First-principles data

indium scandium aluminum nitride InScAlN₃ (P2₁); PBEsol; volume per atom 13.2 A^3/atom
Eu5Au2In4 (Pbam); PBE+U; cell length a 8.656 Å; lattice parameter b 19.12 Å; cell parameter along the c axis 3.991 Å
LuMn₅Sn intermetallic (Pnma); PBE; volume per atom 15.1 A^3/atom
Ti8CN3 (C222), +1.2% biaxial strain in the (001) plane; GFN1-xTB (tight binding); volume per atom 12.5 A^3/atom
Hf₂S₃Se (P3m1); PBE+D3(BJ); C33 44.61 GPa; C44 12.55 GPa
LiZn (P4/mmm); LDA; crystallographic density D_x 4.568 g/cc; mean nearest-neighbour distance 2.575 Å; cell length a 2.983 Å; cell parameter along the c axis 2.954 Å; average distance from the Li site to its 14 nearest neighbors 2.746 Å
Ni₂AlFe intermetallic (P4/mmm); PET-OMat-S (machine-learned potential) (remark: without LO-TO splitting); maximum zone-center phonon frequency (no LO-TO splitting) 325 1/cm
bismuth antimonide Bi₃Sb₅ (Cm), Cm-ordered, unlike-pair fraction 58%; r²SCAN (remark: doubtful: it includes the strain energy of another functional's geometry); formation energy per atom 0.00 eV atom⁻¹
Fe7Co (Im-3m); PBEsol; mean density of states in a window of roughly ±0.2 eV centred on E_F 0.842 states/eV per atom; spin polarization near E_F 26.96 %; highest spin moment of any atom 2.330 μB
InLuSi₂O₇ (C2); PBE; volume per atom 12.7 A^3/atom
InAlS3 (P63/mmc), -0.5% uniaxial strain along [11-20]; LDA; volume per atom 20.0 A^3/atom
YGa3O6 (R3), -2% biaxial strain in the (0001) plane; PBE; out-of-plane strain normal to (0001) 1.645 %
Ga₄PAs₃ (Amm2); PBEsol; lowest ω_opt(Γ) (< 0 if imaginary) 60.21 1/cm
CaGa2P2 (P63/mmc), +1.6% biaxial strain in the (0001) plane; PBE; out-of-plane strain normal to (0001) -0.800 %
TaNbRu₆ intermetallic (P4/mmm), biaxial ε_∥ = -1.5%, (100) plane; PBEsol; mean density of states in a window of roughly ±0.2 eV centred on E_F 1.115 states/eV per atom; strain energy per atom 8.768 meV per atom; ⟨σ_∥⟩ (tension positive) -6.757 GPa
Al₆P₅N (P31m), +2.4% biaxial strain in (0001), no Poisson relaxation; PBEsol; static dielectric constant ε_0 11.8
Mg5Zn2O7 (R-3m); SevenNet-l3i5 (machine-learned potential); volume per atom 9.8 A^3/atom
Ba2MgB6O12 (R-3), at 3 GPa; PBE; hole effective mass (harmonic mean over directions) 2.734 m₀
cubic strontium hafnate (Pm3̄m); PBEsol; Hill-averaged Poisson ratio 0.248; longitudinal wave velocity of the polycrystalline aggregate 6.504 km s⁻¹; transverse wave speed c_T in a polycrystalline solid 3.763 km s⁻¹; Debye characteristic temperature from elastic data 518.8 K [lab value: SrHfO3 (orthorhombic perovskite, Pnma): longitudinal speed of sound = 6118 m/s (ceramic, 298 K, 91% dense, ultrasonic pulse-echo), transverse speed of sound = 3531 m/s (ceramic, 298 K, 91% dense, ultrasonic pulse-echo), Debye temperature = 490 K (ceramic, from elastic constants, 91% dense, ultrasonic pulse-echo)]
LiHgSn intermetallic (P6₃/mmc); PBEsol; volume per atom 22.0 A^3/atom
Co2PtNi (P4/mmm); PBEsol; mean density of states in a window of roughly ±0.2 eV centred on E_F 1.043 states/eV per atom; mean Fermi velocity ⟨v_F⟩ 3.372 10⁵ m/s; spin polarization near E_F -63.75 %; G_VRH 122.5 GPa; aggregate Young's modulus Y (VRH) 314.2 GPa; C11 348.1 GPa
Ni2Co5Pt3 (P3m1); PET-OMat-S (machine-learned potential); volume per atom 12.6 A^3/atom
indium gallium aluminum phosphide InGa₂AlP₄ (Pm), under uniaxial strain of +2% in the [001] direction, other dimensions fixed; MACE-MPA-0 (machine-learned potential); strain energy per atom 3.609 meV per atom; uniaxial stress σ (positive in tension) 2.554 GPa
CdMg₃Ge₂Si₂N₈ (P1); PBEsol; average electron effective mass 0.29 m₀